Calculated properties

Within dielectric-dependent r2SCAN hybrid on r2SCAN geometries, a vacancy on the Ga sublattice at the As core of the vacancy-type Frank partial in cubic gallium monoarsenide (space group F-43m) (Burgers vector 1/3⟨111⟩, line along ⟨110⟩, fault plane (111), lowest core structure found, one defect per 16.0 Å of line) (remark: the same calculation in r2SCAN missed its lab check in Si; includes the potential of a charged line, which depends on the cell; may include the metastable core's own relaxation) is found to have a binding energy to the dislocation (positive = attractive) for a mid-gap Fermi level, charge state -1 at the core and -2 in the bulk of 2.69 eV. Within HSE06 on r2SCAN geometries, interstitial Ni atom at an edge-type threading dislocation (a-type) in hexagonal carborundum (space group P63mc) (4H polytype, Burgers vector 1/3⟨11-20⟩, line along [0001], glide plane (1-100), lowest core structure found, one defect per 10.1 Å of line) (remark: the same calculation in r2SCAN missed its lab check in Si; the clean core has a lower form, which was corrected for; may not be converged with the cell's size; a better reconstructed core would probably bind less) is found to have a defect–dislocation interaction energy at defect charge q = 0, with attraction counted as positive of 6.37 eV.